RPBE + defect scattering theory predicts that P on Si's site near Si on Ni's site in orthorhombic Ni2Si [Pnma, No. 62] (replacing one 4c Ni atom whose nearest neighbor is Si at 2.29 Å) (remark: not checked against measurements; another form has nearly the same energy) has a Δρ0,avg/c in the dilute limit of 25.8 μΩ cm per at.%. PBEsol + defect scattering theory gives Zr on Si's site near Si on Co's site in CoSi2 [Fm-3m] (remark: not checked against measurements) a Δρ0/c in the dilute limit of 18.9 μΩ cm per at.%. r2SCAN + defect scattering theory predicts that the N(i)–V(Al) pair in orthorhombic Al3Ni [Pnma, No. 62] (vacancy on the 4c Al site) (remark: not checked against measurements; a host atom left its site as it relaxed) has a Δρ0,avg/c in the dilute limit of 47.3 μΩ cm per at.%, a specific residual resistivity along the a axis (dilute limit) of 51.3 μΩ cm per at.%, a dilute-limit defect resistivity per at.% for current along b of 35.7 μΩ cm per at.% and a residual resistivity increase per at.% of defects along [001], dilute limit of 54.8 μΩ cm per at.%. r2SCAN + defect scattering theory gives interstitial O next to a vacancy of Al in Al5W [P6322] (vacancy on the 2d Al site, in a hole beside the vacant site) (remark: not checked against measurements; only the initial slope, as a whole at.% may add far less; probably only metastable against splitting into two defects) a Δρ0,avg/c in the dilute limit of 51.3 μΩ cm per at.%, a specific residual resistivity along the a axis (dilute limit) of 41.2 μΩ cm per at.% and a residual resistivity increase per at.% of defects along [001], dilute limit of 71.5 μΩ cm per at.%. RPBE + defect scattering theory gives the O(i)–V(Al) pair in orthorhombic Al6Re [Cmcm, No. 63] (vacancy on the 8g Al site, in a hole beside the vacant site) (remark: not checked against measurements; only the initial slope, as a whole at.% may add far less) a Δρ0,avg/c in the dilute limit of 65.8 μΩ cm per at.%.